We ran r²SCAN+rVV10 on RbFeSe2 in C2/c and found that its formation enthalpy is -0.93 eV/atom. When SrCa2MoO6 in P-1 is calculated with DFT-r2SCAN, the formation enthalpy is -2.91 eV/atom. When BaNb2O6 in P-3 is calculated with DFT-HSE06, the formation enthalpy is -2.97 eV/atom. We ran r²SCAN+rVV10 on KSbO3 in Pm-3m and found that its formation enthalpy is -1.77 eV/atom. When NaCoP in P4/nmm is calculated with DFT-r2SCAN, the formation enthalpy is -0.49 eV/atom. We ran r²SCAN+rVV10 on Cs2MgSnS4 in C2 and found that its formation enthalpy is -1.26 eV/atom. We ran DFT-HSE06 on RbLiO in P4/nmm and found that its formation enthalpy is -1.34 eV/atom. We ran DFT-r2SCAN on SrCuZnGaSe2S2 in P31 and found that its formation enthalpy is -1.11 eV/atom.